compound, case, functional, result
the reactant complex of the gas-phase abstraction Ir(Me-amd)(CO)2 + CH3 → Ir(CH3NC(CH2)NCH3)(CO)2 + CH4, "doublet; Me-amd: N,N'-dimethylacetamidinate", ωB97X-D3(BJ), C-H internuclear distance for the bond broken in going from reactants to products 1.10 Å; Mayer bond order for the carbon–hydrogen bond that undergoes cleavage in the reaction 0.93; r(C–H) for the bond made in the reaction 2.92 Å; Mayer bond order of the C–H bond formed in the reaction 0.02
the transition state of the gas-phase abstraction Rh(EtCp)(chd) + OH → Rh(cyclo[CH2CHCHCHCHCH])(EtCp) + H2O, "doublet path; chd: 1,3-cyclohexadiene", ωB97X-D3(BJ), length of the C-H bond being cleaved 1.37 Å; Mayer bond order of the breaking C–H bond 0.51; incipient O–H bond distance 1.23 Å; Mayer bond order of the forming O-H bond 0.45
an intermediate of the gas-phase oxidative addition Ru(Me-amd)2(CO) + CH4 → RuH(Me-amd)2(CH3)(CO), "singlet, with both the old and the new bonds; Me-amd: N,N'-dimethylacetamidinate", ωB97X-D3(BJ), C-H internuclear distance for the bond broken in going from reactants to products 1.13 Å; Mayer bond order for the carbon–hydrogen bond that undergoes cleavage in the reaction 0.85; r(Ru–C) for the bond made in the reaction 2.60 Å; Mayer bond order of the Ru–C bond formed in the reaction 0.23; r(Ru–H) for the bond made in the reaction 1.91 Å; Mayer bond order of the Ru–H bond formed in the reaction 0.17